First-principles data

[DFT (r2SCAN)] K2CdCr2O8·2H2O (P-1): EFG tensor eigenvalue V_zz for K = 1.06 ×10²¹ V/m², EFG asymmetry parameter η at the K site = 0.48, abs(C_Q) for K = 1.55 MHz, frequency of the uppermost K NQR line = 0.805 MHz, EFG tensor eigenvalue V_zz for Cd = -3.64 ×10²¹ V/m², EFG asymmetry parameter η at the Cd site = 0.92